formula & space group & theory & result \\
\hline
(301) Ni$_5$Rh$_4$ surface & I4/mmm & DFT-r2SCAN & vacuum work function 4.94 eV \\
(11$\bar{2}$) Fe$_2$Ni$_3$ surface & C2/m & DFT-r2SCAN & E$_{surf}$ 2.15 J/m2 \\